First-principles data

Task: estimate the PBEsol result for K2Mg2Si2O7 (P-31m) (at 3 GPa).
Answer: cell volume per atom 11 Å³ per atom